First-principles data

gaseous AlCl3(py)⁺, doublet, cation of: trichloro(pyridine)aluminium | ωB97X-D3(BJ) | largest Cl-Al-N angle: 113 degrees